When orthorhombic Ge$_4$Ir$_4$Sb$_2$S$_7$ (No. 36) is calculated with PBEsol, the magnetic moment is 0.00 μB/atom.
When trigonal MgGa$_2$Ge$_2$O$_8$ (No. 147) is calculated with r2SCAN, the magnetic moment is 0.00 μB/atom.
When tetragonal TaIr$_2$Zn (No. 139) is calculated with r2SCAN, the magnetic moment is 0.00 μB/atom.
We ran r2SCAN on rhombohedral AgC$_4$N$_3$ (No. 167) and found that its magnetic moment is 0.00 μB/atom.
We ran r2SCAN on V-phase Sc$_2$AlSi$_2$ and found that its magnetic moment is 0.00 μB/atom.
When cubic Th$_3$Cd$_2$C (No. 213) is calculated with r2SCAN, the magnetic moment is 0.00 μB/atom.
When orthorhombic Ba$_3$Hg$_{10}$In (No. 71) is calculated with r2SCAN+rVV10, the magnetic moment is 0.00 μB/atom.
When Cd(SCN)2 (Pnnm) is calculated with r2SCAN, the magnetic moment is 0.00 μB/atom.
We ran HSE06 on tetragonal ZnGa$_2$SiN$_4$ (No. 121) and found that its magnetic moment is 0.00 μB/atom.
When trigonal Y$_2$CBr$_2$ (No. 164) is calculated with HSE06+D3, the magnetic moment is 0.00 μB/atom.
When orthorhombic InOI (No. 59) is calculated with rev-vdW-DF2, the magnetic moment is 0.00 μB/atom.
We ran r2SCAN on trigonal TiMoRe (No. 164) and found that its magnetic moment is 0.00 μB/atom.